formula	method	remark	thermochemical threshold at 0 K [eV]
dissociative electron ionisation of an isolated YOF molecule into YO⁺, atomic fluorine and 2 outgoing electrons	CCSD(T)//ωB97X-D3(BJ)	not checked against measurements	11.99